DFT results

Compound	Symmetry	Case	Functional	Nearest-neighbour Ru–P distance, charge state +1 [Å]	Ruthenium displacement from the lattice site in the +1 charge state [Å]	Nearest-neighbour Ru–P distance, charge state 0 [Å]	Ruthenium displacement from the lattice site in the 0 charge state [Å]
ordered In$_{0.5}$Al$_{0.5}$P	P-4m2	Ru-on-Al substitution (Ru$_{\mathrm{Al}}$)	r2SCAN	2.28	0.00	2.30	0.11